Within LAK ΔSCF on r²SCAN geometries, an In atom (with a share of the trapped electrons; neighbours O at 2.04, 2.12 and 2.17 Å; nearest metal In at 2.77 Å; 2.07 Å from the defect) at an O vacancy (charge 0; the missing O was bonded to 2 In and 1 Zn; nearest metals In at 2.1 Å, In at 2.2 Å, Zn at 2.5 Å, Zn at 2.8 Å and Zn at 3.6 Å) in InGaZnO4 (amorphous, low density, 4.75 g/cm³) (remark: not checked against measurements; a learned potential made the glass) is found to have a core-electron binding energy shift ΔCEBE of In 3d from the In mean in the defect-free film of 0.15 eV.
The reaction Mo(CO)6 → Mo(CO)5* + CO at a full inhibitor layer of iodoethane (bound by EtI + H* → C2H5* + HI; 4.5 per nm²), less one molecule per cell, on amorphous Al2O3 with 7.2 OH per 100 Å² of surface (1.11 nm² cell) was studied in optB88-vdW//r²SCAN+rVV10 (remark: not checked against measurements; an unconfirmed saddle; one patch of a glass that a learned potential made; the slab has a lower form), where its apparent barrier (transition state vs. separated reactants) equals 0.58 eV and its activation barrier relative to the adsorbed state equals 1.33 eV.